Simulation summary

CuPd(110) on top of rock salt-structured TaN(001) by r2SCAN+rVV10 -> work of separation 2.88 J/m², work of adhesion (at most twice the metal's surface energy) 2.88 J/m², contact angle 61.4 degrees, spacing 2.13 Å
GeInSr [P4/nmm] by r²SCAN -> formation energy -0.40 eV per atom
Bi$_{2}$Se$_{3}$(0001) with a Ti$_{3}$AlC(100) overlayer by r2SCAN+rVV10 with HSE06 band edges (remark: this method failed a lab check: a barrier's change between two metals on one substrate) -> hole barrier 0.598 eV
GaAs(110) with a Nb(110) overlayer by r2SCAN+rVV10 (remark: this method failed a lab check: work of separation) -> work of separation 2.59 J/m²
Ru(0001) with an ErSb(100) overlayer by r2SCAN+rVV10 -> work of separation 2.70 J/m², shortest distance across 2.64 Å, contact potential -1.01 eV
RbLuO$_{2}$(0001) with a TaSe$_{3}$(10$\bar{1}$) overlayer by r2SCAN+rVV10 (remark: this method failed a lab check: work of separation) -> work of separation 0.477 J/m²
Ba$_{4}$O$_{3}$ [R$\bar{3}$m] by r²SCAN -> volume 26.2 Å³ per atom
Ta$_{2}$O$_{5}$(100) with a Pt(111) overlayer by r2SCAN+rVV10 -> shortest distance across 2.10 Å, interface dipole 0.485 eV